Computed values

According to r2SCAN+U, FrNpF6 (space group P-1) has a Np–F nearest-neighbor distance of 2.07 Å and a Fr–F nearest-neighbor distance of 3.16 Å.
At the DFT-r2SCAN level, LaCuAgIn (space group F-43m) shows an unscreened free-carrier plasma energy ħω_p of 4.18 eV, a lowest plasmon frequency of 11.67 eV, a localized surface plasmon resonance quality factor −ε1/ε2 at 633 nm of 0.79, an absorptance averaged over the solar spectrum in the opaque limit of 40 %, a visible light transmittance of a 10 nm film of 36 % and an average interband contribution to Im(ε) in the 800–2500 nm range of 34.
According to DFT-r2SCAN, Ga4AgPdY2 (space group Amm2, No. 38) has a formation energy of -0.69 eV per atom.
At the r2SCAN+rVV10 shifted to the HSE06 gap level, K2TeI2Cl4 (space group I4/m, No. 87) shows a calculated onset energy in excess of the band gap Eg of 0.40 eV, a direct absorption edge (α = 10 μm⁻¹) of 2.87 eV, a linear absorption coefficient (direct transitions, 589 nm) of 0.00 per μm and a η_max of an ideal 0.5 μm thick solar cell (direct transitions only) of 5.4 %.
At the r2SCAN+U level, PuSrRb2O4 (space group P2/m, No. 10) shows a number of 4p electrons per rubidium atom in filled states of 5.9, a rubidium 4p band centre (filled states only, valence band top at zero) of -11.15 eV, a number of 6d electrons per plutonium atom in filled states of 1.5, a plutonium 6d band centre (filled states only, valence band top at zero) of -2.79 eV, a number of 5f electrons per plutonium atom in filled states of 4.8 and a plutonium 5f band centre (filled states only, valence band top at zero) of -1.03 eV.
According to DFT-r2SCAN, InAg2Ca4 (space group P63/mmc, No. 194) has an average QTAIM charge of Ca of 1.29 e, an average QTAIM charge of Ag of -1.43 e and an average QTAIM charge of In of -2.31 e.
According to DFT-r2SCAN, Ga2Co3 (space group P4/mmm, No. 123) has a shear modulus of 72.5 GPa, a Young's modulus of 192 GPa, a transverse contraction ratio of 0.32, a crystallographic density Dx of 9.06 g/cm^3, an incompressibility K of 182 GPa and an AU of 2.9.
At the DFT-r2SCAN level, Ni2ZrSc2 (space group P4/mbm, No. 127) shows an average volume of scandium atoms by Bader partitioning of 12.2 Å3, an average volume of zirconium atoms by Bader partitioning of 20.8 Å3 and an average volume of nickel atoms by Bader partitioning of 22.4 Å3.
According to DFT-r2SCAN, AuNiCa4 (space group C2/c, No. 15) has an average volume of calcium atoms by Bader partitioning of 18.9 Å3, an average volume of nickel atoms by Bader partitioning of 40.1 Å3 and an average volume of gold atoms by Bader partitioning of 55.1 Å3.
According to r2SCAN shifted to the HSE06 gap, AcH(CN2) (space group P21/m, No. 11) has a RI at 589 nm (45° from the c axis) of 1.89, an index of refraction along b at a wavelength of 589 nm of 1.97 and a refractive index at 589 nm for light polarized at 31° to a of 2.48.
According to DFT-r2SCAN, FeCr3As4 (space group P2/m, No. 10) has a volume dependence of the magnetic moment, ∂ln m/∂ln V of 0.74 and an incompressibility K of 99.6 GPa.
At the DFT-r2SCAN level, BaMgH3F (space group Cmcm) shows an electron effective mass of 0.47 m_e.